DFT results

HSE06-D3(BJ)//r2SCAN+rVV10 with a ωB97M-V cluster correction predicts that the reaction Si2H6(g) → SiH3* + SiH3* (dissociative adsorption) at the two atoms of one dimer (bare Ge and bare Ge) on Si0.75Ge0.25(001) 2×1 surface with spectator H adatoms away from the reaction site, its in-plane lattice fixed to that of Si (−1.0% strain) (2.36 nm² cell) (remark: not checked against measurements; one random arrangement of the alloy) has an adsorption energy before reaction (negative if bound) of -0.54 eV and a reaction energy (from the separated reactants to the product) of -2.39 eV.
ωB97M-V//r2SCAN+rVV10 gives the reaction SiH2Cl* → SiH* + HCl(g) (elimination from an adsorbed fragment; the group's Cl leaves with one of its own H atoms) at two bonded surface atoms (Ge-SiH2Cl and Ge-H) on Si(110) surface with its remaining dangling bonds terminated by H (1.25 nm² cell) (remark: not checked against measurements) a reaction energy (to the separated products) of 3.02 eV, a reaction energy (to the adsorbed products, before desorption) of 2.88 eV and a desorption energy of the gaseous product of 0.15 eV.